LaB<sub>2</sub>C (R-3m), neutral carbon antisite on the boron site (C<sub>B</sub>), 48 atoms per supercell, pure elements as reference
functional: PBEsol
defect formation energy: 0.6 eV

Mg<sub>4</sub>Co (C2/c)
functional: r²SCAN
net moment: 0.3 μB/atom

Al$_{6}$MoTi$_{4}$W (Cm)
functional: PET-MAD-S 1.6 (machine-learned potential)
remark: doubtful: it relaxed to a cell whose proportions differ from the given one's by over 8%
energy of formation: -0.3 eV/atom

FeTi2Si2 (C2/m), Ga substituting for Si (next to 3 Fe, 1 Si and 5 Ti), 1 in 12
functional: PBEsol
remark: doubtful: the average over energy may be far from the value at the Fermi level itself, and can even change the other way
density of states within about 0.4 eV of the Fermi level: 0.686 states/eV per atom

ScRh<sub>2</sub>Pt (P4/mmm), zirconium-on-scandium substitution (Zr<sub>Sc</sub>), on 1 of 8 sublattice sites
functional: r²SCAN
lattice constant a: 3.949 Å
lattice constant c: 3.881 Å
mean distance from the doped site to its 12 nearest neighbours: 2.783 Å
change in volume per atom: 0.343 %

molybdenum hemicarbide (Mo<sub>2</sub>C) (Pnnm), neutral molybdenum-site vacancy (V<sub>Mo</sub>), cell size N<sub>atoms</sub> = 24
functional: r²SCAN
remark: doubtful: the average over energy may be far from the value at the Fermi level itself, and can even change the other way
density of states within about 0.4 eV of the Fermi level: 0.549 states/eV per atom

Ta6VC7 (R-3m)
functional: OFR2
density of states within about 0.4 eV of the Fermi level: 0.360 states/eV per atom

CsInVCl6 (P312), neutral Cl vacancy, 27-atom cell
functional: r2SCANh
remark: not the ground state
calculated widest gap near the Fermi level: 1.606 eV
calculated gap between filled and empty levels: 0.684 eV
net spin moment of the cell: 8 μB
largest spin moment on one atom: 2.478 μB

Ga<sub>2</sub>Se<sub>2</sub>Te (I4<sub>1</sub>md), mercury-on-gallium substitution (Hg<sub>Ga</sub>), on 1 of 16 sublattice sites
functional: HLE17
net spin moment of the cell: 1.004 μB
largest spin moment on one atom: 0.225 μB

CaMnSb<sub>2</sub> (P4/nmm), (100) surface plane, slab thickness = 8.6 Å
functional: mBEEF
remark: not the ground state
net moment: 0.8 μB/atom

LaY<sub>2</sub>Sc<sub>3</sub>O<sub>9</sub> (P1)
functional: r²SCAN
lattice constant a: 3.385 Å
lattice constant b: 7.044 Å
lattice constant c: 8.507 Å

CaCu<sub>3</sub>Se<sub>3</sub> (R-3), lead-on-calcium substitution (Pb<sub>Ca</sub>), on 1 of 4 sublattice sites
functional: r²SCAN
density of states within about 0.4 eV of the Fermi level: 0.591 states/eV per atom

MgZn7O8 (C2), neutral Zn vacancy (site 1 of 4), 32-atom cell, from the pure elements
functional: HSE06
remark: doubtful: it includes the strain energy of another functional's geometry
defect formation energy: 7.2 eV

Hf<sub>3</sub>Zn<sub>3</sub>N (Fd-3m), lead-on-hafnium substitution (Pb<sub>Hf</sub>), on 1 of 12 sublattice sites
functional: r2SCAN+SOC
remark: doubtful: it includes the strain energy of another functional's geometry
substitution energy: 3.5 eV

Sc<sub>4</sub>Ga<sub>2</sub>AlBN<sub>8</sub> (P1)
functional: PBEsol
remark: doubtful
hole mass (harmonic mean over directions): 1.498 m_e

TaMoN (P4/nmm), antimony-on-tantalum substitution (Sb<sub>Ta</sub>), on 1 of 8 sublattice sites
functional: rMS-RPBEl
density of states within about 0.4 eV of the Fermi level: 0.283 states/eV per atom

Ga<sub>3</sub>NP<sub>2</sub> (Imm2), neutral gallium-site vacancy (V<sub>Ga</sub>) (next to 1 N), cell size N<sub>atoms</sub> = 30
functional: r²SCAN
largest shift of a host atom: 0.551 Å

CaLaPt<sub>4</sub>Sn<sub>2</sub> (P-6m2), cadmium-on-tin substitution (Cd<sub>Sn</sub>), on 1 of 8 sublattice sites
functional: BEEF-vdW
density of states within about 0.4 eV of the Fermi level: 0.489 states/eV per atom

Y<sub>2</sub>Ge<sub>5</sub> (Pmmn), (100) surface plane, slab thickness = 9.7 Å
functional: vdW-DF-cx
remark: doubtful: it includes the strain energy of another functional's geometry
surface energy: 1.2 J/m2

Ru2Co2NiAl5 (R-3m), (11-20) surface, 8.2 Å film
functional: r²SCAN
surface energy: 2.4 J/m2

SiN<sub>2</sub> (Pa-3), (001) surface plane, slab thickness = 4.4 Å
functional: PBEsol
ionization energy: 5.7 eV

HfZrSnS<sub>2</sub>Te<sub>3</sub>Se (Cm)
functional: rVV10
energy of formation: -0.9 eV/atom

Ti<sub>2</sub>Nb<sub>2</sub>C<sub>3</sub> (C2/m), (001) surface plane, slab thickness = 5.3 Å
functional: r2SCAN+SOC
density of states within about 0.2 eV of the Fermi level: 0.743 states/eV per atom

TbIrSi<sub>3</sub> (I4mm)
functional: HISS
density of states within about 0.4 eV of the Fermi level: 0.211 states/eV per atom
spin polarisation near the Fermi level: 5.99 %
largest spin moment on one atom: 6.040 μB